Simulation summary

Q: What does r2SCAN give for tetragonal Hf2Sn (space group I4/mcm)?
A: The energy of formation is -0.33 eV/atom.

Task: estimate the LDA result for monoclinic CaGaPd6Sr (space group Cm) (remark: doubtful: it includes the strain energy of another functional's geometry).
Answer: energy of formation -0.59 eV/atom

Task: estimate the vdW-DF-C09 result for monoclinic InZnZr4 (space group C2/m) (remark: doubtful: it includes the strain energy of another functional's geometry).
Answer: energy of formation -0.19 eV/atom

Task: estimate the HSE06 result for orthorhombic Mo5NbW6 (space group Immm) (remark: doubtful: it includes the strain energy of another functional's geometry).
Answer: energy of formation -0.03 eV/atom